DFT results

1. FeNb6Sb2 (space group #189): PBEsol+DMFT largest lasting moment of a d shell in the paramagnet 0.172 μB, largest instantaneous moment of a d shell 1.797 μB, mass enhancement of the quasiparticles 1.156
2. MnTi (space group #129): PBEsol+DMFT largest lasting moment of a d shell in the paramagnet 0.284 μB, largest instantaneous moment of a d shell 2.011 μB, mass enhancement of the quasiparticles 1.289
3. Ti2Au2AlIn (space group P-4m2): PBEsol+DMFT largest lasting moment of a d shell in the paramagnet 0.019 μB, largest instantaneous moment of a d shell 1.660 μB
4. RhZrHf4 (space group #123), -1% axial strain in the [001] direction: PBEsol+DMFT largest lasting moment of a d shell in the paramagnet 0.065 μB, largest instantaneous moment of a d shell 1.224 μB, mass enhancement of the quasiparticles 1.010
5. In5CoLa (space group #123), shear strain of +2.25% between the [100] and [001] directions: PBEsol+DMFT largest lasting moment of a d shell in the paramagnet 0.157 μB, largest instantaneous moment of a d shell 1.414 μB, mass enhancement of the quasiparticles 1.203
6. Zn3NiGd2 (space group #25): PBEsol+DMFT largest lasting moment of a d shell in the paramagnet 0.033 μB, largest instantaneous moment of a d shell 0.990 μB, mass enhancement of the quasiparticles 1.048
7. NiCuPt (space group #156): PBEsol+DMFT largest lasting moment of a d shell in the paramagnet 0.552 μB, largest instantaneous moment of a d shell 1.054 μB, mass enhancement of the quasiparticles 2.121
8. Ir7Cr (space group #225), +1.5% biaxial strain parallel to (111): PBEsol+DMFT largest lasting moment of a d shell in the paramagnet 1.487 μB, largest instantaneous moment of a d shell 2.522 μB, mass enhancement of the quasiparticles 1.669
9. pyrochlore yttrium ruthenate, -2% biaxial strain parallel to (001): PBEsol+DMFT largest lasting moment of a d shell in the paramagnet 1.647 μB, largest instantaneous moment of a d shell 2.062 μB
10. PbFe3Te2 (space group #194), lattice fixed to that of Fe3GeTe2: PBEsol+DMFT largest lasting moment of a d shell in the paramagnet 1.967 μB, largest instantaneous moment of a d shell 2.404 μB, mass enhancement of the quasiparticles 3.611
11. VS2H (space group #160): PBEsol+DMFT largest lasting moment of a d shell in the paramagnet 0.000 μB, largest instantaneous moment of a d shell 1.727 μB
12. CrNb2TaN4 (space group #160): PBEsol+DMFT largest lasting moment of a d shell in the paramagnet 2.460 μB, largest instantaneous moment of a d shell 2.800 μB